First-principles data

According to GGA-PBEsol, NiAlF5 in C2/m, #12 has a minimum first-shell distance around Al of 1.750 Å and a maximum first-shell bond length around aluminum of 1.846 Å.

According to GGA-PBE, BaAg2GeS4 in I-42m (+3% biaxial strain in the (001) plane, other dimensions held) has a directionally averaged hole effective mass (harmonic mean) of 0.568 m_e, an energy difference ΔE with respect to the unstrained lattice of 15.64 meV atom⁻¹ and an avg. in-plane stress (+ = tension) of 3.107 GPa.

According to GGA-PBE, Ge2N2O in Cmc21, #36 (+2.4% biaxial strain in (100), no Poisson relaxation) (remark: doubtful) has an energy difference ΔE with respect to the unstrained lattice of 9.833 meV atom⁻¹.

At the GGA-PBEsol level, elemental tantalum in Im-3m, #229 shows a density of states within about 0.2 eV of the Fermi energy of 1.301 states/eV per atom, a mean Fermi velocity ⟨vF⟩ of 6.162 10⁵ m/s, a GH of 72.89 GPa, an E_VRH of 196.1 GPa, a single-crystal elastic constant C11 of 291.8 GPa and a single-crystal elastic constant C12 of 170.3 GPa. Experiment gives it a shear modulus of 69.2 GPa (bcc), a Young's modulus of 186 GPa (wire), a C11 of 263.9 GPa (bcc, single crystal) and a C12 of 161 GPa (bcc).

According to GGA-PBEsol, LiAlPF in P63mc, #186 has an effective mass of electrons of 0.14 m_e.

At the PBE0 level, niobium oxide trichloride in P42/mnm, #136 (-1.2% biaxial strain parallel to (001)) shows a calculated Eg of 4.37 eV.

At the r2SCAN+rVV10 level, FeNbTe4 in P2/m, #10 (at p = 3 GPa) shows a density of states within about 0.2 eV of the Fermi energy of 0.600 states/eV per atom, a near-EF spin polarization of 2.91 % and a maximum site-projected spin moment of 2.350 μ_B.

At the LDA level, TaTiN2 in Cm, #8 (Imm2 ordering, 62% unlike pairs) shows a calculated Eg of 0.00 eV.

According to PBE+D3(BJ), InS in P63/mmc has an E_f of -0.59 eV per atom. Experimentally, InS (Pnnm) has a formation enthalpy of -133.9 kJ/mol (298 K).

At the SevenNet-l3i5 (machine-learned potential) level, barium aluminum tantalate in P4/mmm, #123 shows a GH of 97.31 GPa, an E_VRH of 240.0 GPa, a single-crystal elastic constant C11 of 291.1 GPa, a single-crystal elastic constant C12 of 99.82 GPa, a single-crystal elastic constant C13 of 98.65 GPa and a single-crystal elastic constant C33 of 195.7 GPa.

According to GGA-PBE, LaIn3 in Pm-3m, #221 has a Poisson's ratio (Voigt–Reuss–Hill average) of 0.268, a polycrystalline P-wave velocity of 3.443 km/s, an aggregate shear-wave velocity VS of 1.938 km/s and a Debye characteristic temperature from elastic data of 211.9 K. In the lab, it shows a Debye temperature of 170 K (AuCu3 type, calorimetric, specific heat).

At the PET-MAD-S 1.6 (machine-learned potential) level, Cu3PBi in P-6m2 shows a volume per atom of 19.5 Å3/atom.

According to GGA-PBE, TiMoSi4 in Amm2, #38 (+1% biaxial strain parallel to (001)) has a density of states within about 0.2 eV of the Fermi energy of 0.649 states/eV per atom, an energy difference ΔE with respect to the unstrained lattice of 2.233 meV atom⁻¹ and an avg. in-plane stress (+ = tension) of 2.029 GPa.

According to LDA, MnIr2Au in Pmm2, #25 (with the lattice vectors of MnCo2Au) has a density of states within about 0.2 eV of the Fermi energy of 1.044 states/eV per atom, a mean Fermi velocity ⟨vF⟩ of 1.951 10⁵ m/s, a near-EF spin polarization of 1.59 % and a maximum site-projected spin moment of 2.957 μ_B.

At the GGA-PBEsol level, TaMo2CrN4 in P-6m2, #187 shows an E_f of -0.78 eV per atom.

According to LDA, δ′-dititanium nitride in I41/amd, #141 (+1.5% biaxial strain parallel to (001)) has a calculated Eg of 0.00 eV.

According to r²SCAN, NdMn2Si2 in I4/mmm (-1% uniaxial strain along [001]) has a magnetic moment of 1.47 μ_B/atom. Experiment gives unstrained NdMn2Si2 (ThCr2Si2 type, I4/mmm) a saturation moment per atom of 1.03 μB (powder, 4.2 K, at 20 kOe, Faraday method).

According to r²SCAN, K3Cr2O2F7 in C2/c, #15 has a magnetic moment of 0.29 μ_B/atom.

According to MS2, GaAl2 in I4/mmm, #139 (at p = 5 GPa) has a volume per atom of 15.6 Å3/atom.

At the PET-OMat-S (machine-learned potential) level, Ir2Ni2GeSi in P3m1 shows a GH of 19.54 GPa, an E_VRH of 56.56 GPa, a single-crystal elastic constant C11 of 299.5 GPa, a single-crystal elastic constant C12 of 231.0 GPa, a single-crystal elastic constant C13 of 147.2 GPa and a single-crystal elastic constant C33 of 155.5 GPa.

At the WC level, NiFe in P4/nmm, #129 (-1% biaxial strain parallel to (110)) shows a density of states within about 0.2 eV of the Fermi energy of 0.920 states/eV per atom, a mean Fermi velocity ⟨vF⟩ of 3.011 10⁵ m/s, a near-EF spin polarization of -36.74 % and a maximum site-projected spin moment of 2.527 μ_B. In experiments on unstrained Fe0.5Ni0.5 (alloy, Fm-3m), the ordered moment is 2.54 μB (single crystal, for Fe, 300 K, disordered, neutron scattering).

At the GGA-PBE level, Na2H2OS in Pm shows a volume per atom of 15.1 Å3/atom.

At the SevenNet-l3i5 (machine-learned potential) level, Cs2SBr3I3 in R3m shows a lowest q = 0 optical phonon frequency ν_opt (minus sign if imaginary) of 17.98 cm^-1.

According to rev-vdW-DF2, CuS in F-43m has an E_f of -0.28 eV per atom. Experiment gives CuS (covellite, P63/mmc) a formation enthalpy of -54.6 kJ/mol (298 K).